Calculated properties

Cd6S3TeSe2 (P31m) by r²SCAN (remark: doubtful: it includes the strain energy of another functional's geometry) → energy relative to the composition-weighted average of Cd₂SSe and Cd₂STe in their P3m1 forms -0.846 meV/atom